Simulation summary

mono-Cl-terminated Si(111), one Cl per top-layer Si, etch step F(g) → F (on the site's own Si), with none of the surface's bonds parted (the first reaction of F• near the Si-Si back bond of (*Si)3SiCl), simulation cell with a 1.15 nm² cross-section parallel to the surface by r2SCAN+rVV10 (remark: this method missed its lab check on barriers; another bond may react more easily; its electronic state is in doubt; semilocal DFT tends to lower or remove radicals' barriers; the etchant has already bound at the start; the saddle covers only part of the step; the saddle may be that of another motion) => E$_a$,rev 0.39 eV
In diffusion along the coincidence interface between Ru (0001) and the Ti-terminated (111) face of TiN, periodic interface cell with 16:13 surface cells, 13.9° between the lattices, TiN strain 0.3% × 0.3% by RPBE (remark: the same calculation in r2SCAN missed its lab check; an idealized interface) => total activation energy for diffusion along [2$\bar{1}$$\bar{1}$0] 3.54 eV, total activation energy for diffusion along [01$\bar{1}$0] 3.54 eV, minimum activation energy over directions, referenced to bulk diffusion -0.89 eV, difference between grain-boundary and bulk activation energies plus segregation energy (lowest-barrier direction) -1.61 eV
c-boron nitride, nitrogen antisite on the boron site, total magnetic moment 1 μB for q = -1 and 0 μB for q = -2, metastable configuration at q = -1 by HSE (remark: such barriers missed their lab check, and real ones can be far lower) => classical e⁻ capture barrier (CCD curve crossing, q$_{initial}$ = -1) 0.01 eV, Marcus barrier for electron capture in charge state -1 0.02 eV
ordinary As-As bond with an additional oxygen atom close to the interface between an Al$_2$O$_3$ overlayer and As-terminated GaAs(001), 1.0 Å below the upper Al$_2$O$_3$/As-terminated GaAs(001) interface (interface 1), in the GaAs by HSE (remark: one site in one model; the passivant doesn't stay bonded at the defect) => net spin polarization N↑ − N↓ in charge state -2 0.00 μ_B, minimum bond length at the O atom (O–Al bond), charge state -2 1.768 Å, net atomic charge on the O atom from IAO population analysis, charge state -2 -0.87 e
surface reaction Al(N(CH$_3$)$_2$)3* -> Al(N(CH$_3$)$_2$)2* + N(CH$_3$)$_2$* on RuAl(100) with Al termination, precovered with 11.2 F per nm², 1.61 nm² of surface per periodic cell by harmonic transition-state theory on rev-vdW-DF2 (remark: this method missed its lab check on clean surfaces' barriers; the layer rearranges into a higher form than its reference, and a lower one may exist; the barrier may be too high, as the path starts above the reactants' lowest state; the search may have missed a lower arrangement of the layer; may be too fast, as any rise to the separated fragments isn't counted) => decadic logarithm of the forward rate coefficient in s⁻¹ at 200 °C 2.5, decadic logarithm of the forward rate coefficient in s⁻¹ at 300 °C 4.8, decadic logarithm of the forward rate coefficient in s⁻¹ at 400 °C 6.3
the gas-phase ion-pair formation e⁻ + Sn(iPr)(NMe2)2 → Sn(iPr)(NMe2)⁻ + NMe2⁺ (rearranged) + e⁻ by PBE0-D3(BJ)//ωB97X-D3(BJ) (remark: not checked against measurements) => 0 K thermochemical threshold energy 6.38 eV
bare (110)-oriented tantalum surface, ordered monolayer of the amine C10H6F17N (R-NH2 → RNH2*, R = 1H,1H,2H,2H-perfluorodecyl) by r2SCAN+rVV10 on rev-vdW-DF2 geometries (remark: this kind of calculation missed its lab check) => packing density with the lowest energy per molecule among 2.61, 3.26 and 3.72 2.61 molecules/nm²
the reaction HCOOH* → HCO* + OH* on Ru(10-15) precovered with 1.8 (Cp) per nm², 1.69 nm² cell by optB88-vdW//rev-vdW-DF2 (remark: the same calculation in rev-vdW-DF2 missed its lab check on clean surfaces' barriers; any barrier to entering the layer is left out) => transition-state energy relative to the gas-phase reactant -0.82 eV
gaseous SnMe(NH2)2, name: diamido(methyl)tin by binary-encounter-Bethe (BEB) theory on G0W0 levels//ωB97X-D3(BJ) (remark: this method missed its lab check) => σ$_{max}$ (total electron-impact ionization) 13.6 Å²
Cl transfer from adsorbed SiH$_2$Cl$_2$ to the surface, leaving adsorbed SiH$_2$Cl, on Si-terminated C54-TiSi$_2$(111) already bearing 4.4 CH$_3$CH(CH$_3$)O per square nanometer, 1.36 nm² of surface per periodic cell by optB88-vdW//rev-vdW-DF2 (remark: the same calculation in rev-vdW-DF2 missed its lab check on clean surfaces' barriers; the surface itself rearranges; the layer rearranges into a lower form than its reference; an adsorbed state may be short-lived; the layer has a lower arrangement that the search missed; counts from the reactant's rearranged layer; the top may be too high, as its layer is in a higher form than the reactant's; the search may have missed a lower arrangement of the layer; getting through the layer probably has a higher barrier) => activation energy (E$_a$) relative to the adsorbed reactant state 1.34 eV
amorphous Ga-Zn oxide (Ga:Zn = 5:1), Ga atom (neighbours O at 1.85, 1.89, 1.91 and 1.93 Å; nearest metal Ga at 3.05 Å; 3.97 Å from the defect) at an O vacancy (charge +2; the missing O was bonded to 3 Ga; nearest metals Ga at 1.9 Å, Ga at 2.8 Å, Ga at 2.9 Å, Ga at 3.1 Å and Ga at 3.6 Å) by HSE06 ΔSCF on r2SCAN geometries (remark: not checked against measurements; a learned potential made the glass; includes a lasting rearrangement of the glass; without the cell's charged background, about 0.2 eV higher per unit of positive charge) => ΔE$_B$(Ga 2p) with respect to the pristine-film Ga average 0.76 eV
3C-SiC (F-43m) with Se on 3.12% of the Si sites (1.5×10²¹ cm⁻³), periodic array of neutral dopants, at the undoped r2SCAN lattice, site symmetry -43m, no spin-orbit coupling by HSE06 on r2SCAN geometries (remark: not checked against measurements; another form is close in energy, and other methods may prefer it; the mass is rough, as the band is strongly mixed) => band velocity at the Fermi surface normalized to the undoped band's (corrected for the dopant array's band folding) 0.84
monoclinic ZrO2 [P21/c], Sc on Zr's site next to a vacancy of O, charge 0, spin 1/2, on the O site with 3 Zr at a mean 2.09 Å, about C1 symmetry, nucleus: Zr with 6 O at 2.04 to 2.26 Å, 3.45 Å from the atom with the most spin by r2SCAN on HSE06 geometries (remark: hardly checked against measurements for such a metal; much of the isotropic part may be the PAW potential's error; the isotropic part is numerically unsure by about 3 MHz; the orbital term is left out, and may be large; the isotropic part lacks core polarization; in a test radical the isotropic part was over 25% off the all-electron value) => isotropic ⁹¹Zr HFCC -39.7 MHz
3C polytype of SiC (F-43m) with vanadium substituting for 3.12% of the carbon at a dopant density of 1.5×10²¹ cm⁻³, periodically repeated neutral impurity with 3m point symmetry, at the pure host's r2SCAN lattice constants, SOC not included by LAK on r2SCAN geometries (remark: not checked against measurements; the valence band edge is ill-defined) => theoretical mean E − E$_{VBM}$ of the second-lowest majority-spin V d level in the gap 1.44 eV, theoretical bottom of the second-lowest majority-spin V d level in the gap (above the valence band edge) 1.15 eV, theoretical top of the second-lowest majority-spin V d level in the gap (above the valence band edge) 1.60 eV, second-lowest majority-spin V-d gap level occupancy 100 %, share on V of the second-lowest majority-spin V d level in the gap 63 %
transfer of one hydrogen atom from SiH$_3$CH$_3$* to the surface, leaving SiH$_2$CH$_3$*, on Ni/Si-terminated NiSi(111) with Si preadsorbed at an areal density of 2.6 nm⁻², 1.16 nm² of surface per periodic cell by rev-vdW-DF2 (remark: this method missed its lab check on clean surfaces' barriers) => activation energy (E$_a$) relative to the adsorbed reactant state 0.30 eV, reverse activation barrier from the separately adsorbed products 1.05 eV, transition-state energy relative to the gas-phase reactant -0.02 eV, transition-state energy relative to that on the clean surface, both referenced to the gas phase 0.18 eV
bixbyite In2O3 [Ia-3], Be on In's site, charge -1, C1 symmetry, local vibrational mode: the 3rd highest of 3 found about its light atoms, mostly of atoms other than the defect's Be, in a phonon gap by RPBE at r2SCAN's lattice (remark: its lab check passed, but had no case like this) => harmonic frequency ω 276 1/cm
CH$_2$CH(CH$_2$)NH$_2$ on the Al-terminated (100) surface of NiAl by rev-vdW-DF2 (remark: this method missed its lab check) => formation energy taking CH$_4$(g), NH$_3$(g) and H$_2$(g) as reference states 0.46 eV
4H-carborundum, mercury dopant on a silicon site, 4H polytype, charge -2, on the Si site with 4 C at 1.89 to 1.90 Å, atom: Si with 4 C at 1.81 to 1.91 Å, 3.1 Å from the defect by r²SCAN => ground-state Bader charge of Si 2.75 e, change in Si Bader charge relative to the perfect crystal 0.02 e
Ti-decorated Σ9 (114)[1$\bar{1}$0] symmetric tilt grain boundary in fcc Ir, dopant on Ir site, 0.8 dopant atoms/nm² by r²SCAN (remark: a lower structure may exist) => shortest Ti–Ir interatomic distance 2.67 Å, net atomic charge of the Ti solute from Bader analysis 1.65 e, Δδ$_n$ (normal expansion, relative to clean GB) 0.00 Å
bare (110)-oriented tungsten surface, N atom (in C8H21N2Si; bonded to 2 C and Si, and to W of the surface) of reacted SiH2(NEt2)2 (split into C8H21N2Si (on W) and H (on W)), θ = 0.67 nm⁻² by r2SCAN ΔSCF on r2SCAN+rVV10 geometries (remark: not checked against measurements; other products may be lower) => core-level N 1s binding-energy shift (relative to N bonded to 2 C and Si in gaseous SiH2(NEt2)2, after adding the adsorbate-free surface's work function) 0.38 eV, initial-state part of the N 1s shift (relative to N bonded to 2 C and Si in gaseous SiH2(NEt2)2, after adding the adsorbate-free surface's work function) 3.00 eV, final-state (screening) part of the N 1s shift (relative to N bonded to 2 C and Si in gaseous SiH2(NEt2)2, after adding the adsorbate-free surface's work function) -2.62 eV
t-phase HfO$_2$ (P42/nmc) with 6.25% Nd (cation-site basis) and 1.56% compensating O vacancies (O-site basis), lattice-matched to the polar phase's (111) plane under +2% biaxial strain, own minimum-energy orientation, cation disorder from a single Hf$_{30}$Nd$_2$O$_{63}$ SQS by HSE06 on r2SCAN+rVV10 geometries (remark: not checked against measurements; the tetragonal cell is distorted, and is tetragonal only on average; 4f levels left out) => ΔE$_{HOMO}$ relative to the polar Pca2_1 film, aligned at the anions -0.04 eV, E$_{CBM}$ − E$_{CBM}$(polar Pca21 film), aligned at the anions 1.02 eV
Co(CH3CH(CH3)NC(CH2)NCH(CH3)CH3)(iPr-amd) adsorbed on Co/Si-terminated CoSi2(110), iPr-amd: N,N'-diisopropylacetamidinate by rev-vdW-DF2 (remark: this method missed its lab check) => formation energy relative to Co(s), CH$_4$(g), NH$_3$(g) and H$_2$(g) 12.58 eV
Zr–O bond cleavage in Zr(OH)F$_2$-OZr(OH)$_3$ (a cluster model of ZrO$_2$) by HF in aqueous solution, 3 additional explicit waters, etchant concentration 1 mol/L, via initial coordination of the entering group to the metal by ωB97M-V/SMD//B3LYP-D4 (remark: this method missed its lab check; includes the metal's uptake of water; the metal may hold too few waters; forms with a further bridge, which can be much lower, were left out) => free energy of the pre-reaction complex with respect to the isolated reactants at 25 °C -84.7 kJ mol⁻¹, Gibbs free energy difference ΔG at 25 °C of transition state 1 (Zr-F formation accompanied by H transfer) with respect to the sum of the isolated reactants -66.9 kJ mol⁻¹, free energy of intermediate 1 (bond not yet cleaved, new ligand other than water bound to the metal) at 25 °C with respect to the separated reactants -142.5 kJ mol⁻¹, free energy of the hydrogen-transfer transition state TS2 with respect to the isolated reactants at 25 °C -90.6 kJ mol⁻¹, G(INT2) − G(separated reactants) at 25 °C (bond intact, new non-aqua ligand on the metal) -145.3 kJ mol⁻¹, Gibbs free energy of TS3 (Zr-O bond cleavage) relative to the separated reactants at 25 °C -91.9 kJ mol⁻¹
H interstitial near the Si(111) interface with SiO$_2$, on the a-SiO$_2$ side, 0.8 Å from interface 2, bonds: 1 O at charge +1, 1 Si at charge -1 by HSE (remark: one site in one model; shallow levels aren't counted) => thermodynamically stable charge state with the Fermi level at the Si valence band maximum 1 e, stable charge state at the Si CBM -1 e
hydroxylated α-Al2O3(0001), with 15.3 bridging OH per nm², reaction O-H* + Mg(EtCp)2 → O-Mg(EtCp)* + EtCpH (first ligand exchange), 1.37 nm² cell by r2SCAN+rVV10 (remark: not checked against measurements) => net energy change from isolated reactants to isolated products -1.31 eV, reaction energy from separated reactants to separated products at the most favorable site found -1.44 eV, ΔE (separated reactants → adsorbed products, before desorption) -1.97 eV, energy cost of releasing the product molecule from the surface into the gas phase 0.66 eV
Al$_2$O$_3$ on (001) silicon, O atom (bonded to 3 Al at 1.83 to 1.85 Å; 2.3 Å from the defect's centre; 2.7 Å into the amorphous Al2O3 from the interface) at an O vacancy (charge 0; 2.8 Å into the amorphous Al2O3 from the interface) in a stack by PBEsol ΔSCF on HSE06 geometries (remark: atoms' shifts narrowly missed their lab check; one small model of the interface) => XPS binding-energy shift of O 1s from the same atom's defect-free value 0.20 eV, initial-state O 1s binding energy shift relative to the same atom in the defect-free structure 0.52 eV, final-state term of ΔE$_B$(O 1s) relative to the same atom in the defect-free model -0.32 eV
reaction chd* → cyclo[CH2CHCHCHCHCH]* + H* on Mo(110) precovered with 1.1 PhMe per nm², 1.75 nm² cell, chd: 1,3-cyclohexadiene by rev-vdW-DF2 (remark: this method missed its lab check on clean surfaces' barriers; any barrier to entering the layer is left out) => transition-state energy relative to the gas-phase reactant -2.27 eV
an O vacancy with 2 N in place of 2 O beside it near the interface of amorphous Al2O3 on β-Ga2O3(-201), 1.1 Å into the amorphous Al2O3 from interface 1 by HSE (remark: one site in one model) => net spin polarization N↑ − N↓ in charge state -2 0.00 μ_B
amorphous In-Ga-Zn-O (In:Ga:Zn = 3:1:2), O atom (bonded to 1 In, 1 Ga and 1 Zn; 2.91 Å from the defect) at an O vacancy holding one H (charge -1; as H on metal; the missing O was bonded to 1 In and 3 Zn; nearest metals Zn at 1.7 Å, Zn at 1.9 Å, In at 2.0 Å, Zn at 2.1 Å and Zn at 3.3 Å) by HSE06 on r2SCAN geometries (remark: such values missed their lab check; a learned potential made the glass; it may ionize in a larger cell; metals trap two of the electrons, and in HSE06 such forms are almost never as stable as charge +1) => ¹⁷O C_Q 6.10 MHz
gaseous W(NMe2), name: (dimethylamido)tungsten by binary-encounter-Bethe (BEB) theory on G0W0 levels//ωB97X-D3(BJ) (remark: not checked against measurements) => σ$_{max}$ (total electron-impact ionization) 16.5 Å², E(σ$_{max}$) for electron-impact ionization 62 eV
gaseous Zn(SiCl3)Cl, name: chloro(trichlorosilyl)zinc by G0W0@ωB97X-D3(BJ)//ωB97X-D3(BJ) (remark: not checked against measurements) => E$_B$ of occupied level 14 (numbered from the HOMO, degenerate levels grouped) 26.6 eV
neutral Ga–N bond hydrolysis in Ga(OH)F(H$_2$O)–NHGa(OH)$_2$(H$_2$O) (GaN cluster model) in water, extra explicit H2O: 3, medium: pure water, reaction: hydrolysis by LC-ωPBE-D3(BJ)/SMD//B3LYP-D4 (remark: this method missed its lab check; the change with temperature is unreliable; the metal has fewer neighbors than in many solids, so may react far more easily than its film; the metal may hold too few waters; ωB97M-V's barriers on metals are below measured ones; forms with a further bridge, which can be much lower, were left out) => decadic logarithm of the Eyring–Polanyi rate per bond in s⁻¹ at 80 °C in neat water 3.0, decadic logarithm of the Eyring–Polanyi rate per bond in s⁻¹ at 160 °C in neat water 3.0